Simulation summary

At the LC-ωPBE-D3(BJ)/SMD//B3LYP-D4 with no outer waters level, the ligand-exchange equilibrium [VO2(OH)2]⁻ + C4H6O6 ⇌ [VO2(C4H4O6)(H2O)]⁻ + H2O in water (ligand, in any protonation state: L-tartrate) (remark: not checked against measurements, and ωB97M-V/SMD's mean absolute error on binding constants is 8.1 log units) shows a base-10 logarithm of the equilibrium constant at 25 °C of 2.6.
According to ωB97M-V/SMD//B3LYP-D4 with 12 explicit outer waters, [As(OH)3](aq) + C2H2O4(aq) = [As(C2O4)(OH)(H2O)](aq) + H2O (ligand, in any protonation state: oxalate) (remark: not checked against measurements, and ωB97M-V/SMD's mean absolute error on binding constants is 1.8 log units; a structure keeps a stray imaginary mode) has a base-10 logarithm of the equilibrium constant at 25 °C of -3.1 and a standard Gibbs energy of reaction (ΔrG°) at 25 °C of 17.7 kJ/mol.
According to r²SCAN-D4/SMD//B3LYP-D4 with 12 explicit outer waters, [MoOF5(OH)]²⁻ + HF ⇌ [MoOF6]²⁻ + H2O in water (remark: not checked against measurements, and ωB97M-V/SMD's mean absolute error on binding constants is 1.8 log units) has a base-10 logarithm of the equilibrium constant at 25 °C of 3.2.
According to PBE0-D3(BJ)/SMD//B3LYP-D4 with no outer waters, the aqueous equilibrium [MoO3(OH)]⁻ + C2H2O4 ⇌ [MoO2(C2O4)(OH)(H2O)]⁻ (ligand, in any protonation state: oxalate) (remark: not checked against measurements, and ωB97M-V/SMD's mean absolute error on binding constants is 8.1 log units) has a base-10 logarithm of the equilibrium constant at 25 °C of 5.8.
According to ωB97M-V/C-PCM//B3LYP-D4 with no outer waters, [Hf(OH)4(H2O)2](aq) + C2H8O7P2 ⇌ [Hf(C2H5O7P2)(OH)(H2O)3](aq) + 2 H2O (ligand, in any protonation state: 1-hydroxyethane-1,1-diphosphonate) (remark: not checked against measurements, and ωB97M-V/SMD's mean absolute error on binding constants is 8.1 log units) has a base-10 logarithm of the equilibrium constant at 25 °C of 17.8.
According to LC-ωPBE-D3(BJ)/SMD//B3LYP-D4 with no outer waters, [Hf(H3SiO4)(OH)3(H2O)2](aq) + H4SiO4(aq) = [Hf(H3SiO4)2(OH)2(H2O)2](aq) + H2O (ligand, in any protonation state: silicate) (remark: not checked against measurements, and ωB97M-V/SMD's mean absolute error on binding constants is 8.1 log units) has a base-10 logarithm of the equilibrium constant at 25 °C of 5.3.
According to ωB97M-V/SMD//B3LYP-D4 with no outer waters, [SiO2(OH)2]²⁻ + C3H6O3 ⇌ [SiO(C3H4O3)(OH)2]²⁻ + H2O in water (ligand, in any protonation state: L-lactate) (remark: not checked against measurements, and ωB97M-V/SMD's mean absolute error on binding constants is 8.1 log units) has a base-10 logarithm of the equilibrium constant at 25 °C of 14.3 and a standard Gibbs energy of reaction (ΔrG°) at 25 °C of -81.9 kJ/mol.
According to ωB97M-V/SMD//B3LYP-D4 with 12 explicit outer waters plus a DLPNO-CCSD(T) correction found without them, the aqueous equilibrium [TiO(H2O)5]²⁺ + HSO4⁻ + H⁺ ⇌ [Ti(SO4)(H2O)5]²⁺ + H2O (ligand, in any protonation state: sulfate) (remark: not checked against measurements, and ωB97M-V/SMD's mean absolute error on binding constants is 1.8 log units; a species may have a lower form) has a base-10 logarithm of the equilibrium constant at 25 °C of -10.1.
At the DLPNO-CCSD(T)/CBS//B3LYP-D4 plus ωB97M-V/SMD solvation with no outer waters level, the aqueous equilibrium [Hf(OH)4(H2O)2] + C3H4O4 ⇌ [Hf(C3H2O4)(OH)2(H2O)3] + H2O (ligand, in any protonation state: malonate) (remark: not checked against measurements, and ωB97M-V/SMD's mean absolute error on binding constants is 8.1 log units) shows a base-10 logarithm of the equilibrium constant at 25 °C of 8.7.
At the ωB97M-V/SMD//B3LYP-D4 with 12 explicit outer waters level, the aqueous equilibrium [Ge(OH)5]⁻ + C6H6O2 ⇌ [Ge(C6H4O2)(OH)3]⁻ + 2 H2O (ligand, in any protonation state: catecholate) (remark: not checked against measurements, and ωB97M-V/SMD's mean absolute error on binding constants is 1.8 log units) shows a base-10 logarithm of the equilibrium constant at 25 °C of 6.0 and a standard Gibbs energy of reaction (ΔrG°) at 25 °C of -34.0 kJ/mol.
At the ωB97M-V/SMD//B3LYP-D4 with no outer waters level, [Si(C6H5O2)(OH)3](aq) + C6H6O2(aq) = [Si(C6H5O2)2(OH)2](aq) + H2O (ligand, in any protonation state: catecholate) (remark: not checked against measurements, and ωB97M-V/SMD's mean absolute error on binding constants is 8.1 log units) shows a base-10 logarithm of the equilibrium constant at 25 °C of -1.9 and a standard Gibbs energy of reaction (ΔrG°) at 25 °C of 11.1 kJ/mol.
At the DLPNO-CCSD(T)/CBS//B3LYP-D4 plus ωB97M-V/SMD solvation with no outer waters level, [Sn(OH)4(H2O)2](aq) + C6H6O2 ⇌ [Sn(C6H4O2)(OH)2(H2O)2](aq) + 2 H2O (ligand, in any protonation state: catecholate) (remark: not checked against measurements, and ωB97M-V/SMD's mean absolute error on binding constants is 8.1 log units) shows a base-10 logarithm of the equilibrium constant at 25 °C of 6.1.